BiCsSr (P4/nmm, tetragonal), at p = 2 GPa | PBEsol+D3(BJ) | electron effective mass: 0.17 electron masses
dolomite C2CaMgO6, ε = +1.6% along [11-20], all other strain components zero | hybrid DFT (HSE06) | electron effective mass: 1.51 electron masses